Calculated properties

crystal & theory & nearest-neighbor Ir distance at the lowest-energy site [Å] & height above the topmost atom of the clean surface at the most stable adsorption site [Å] & Bader charge at the lowest-energy site [e] & magnitude of the adatom's Hirshfeld magnetic moment (spin only) at the lowest-energy site [μB] \\
\hline
single Ir adatom on Ir(110)-(1×2), with missing rows & r²SCAN+rVV10 & 2.55 & -0.02 & -0.04 & 0.33 \\